DFT results

Q: What does r²SCAN give for monoclinic Pb₃Se₂I₂ (No. 12)?
A: The average distance from Se to its 5 nearest neighbors is 3.025 Å.